First-principles data

## second transition-state structure for breaking the In-P bond between In(OH)₂(H₂O) and PH₂ in an InP cluster model through acid hydrolysis by H₃O⁺ in aqueous solution, no further explicit waters, etchant at 1 mol/L, hydrolysis; at this point: In-P breaks
ωB97M-V/SMD//B3LYP-D4 results
Wiberg bond index of the In–P bond to the leaving group: 0.10
intrinsic atomic orbital (IAO) charge on the In center: 1.69 e
IAO charge q(P) of the leaving atom: 0.07 e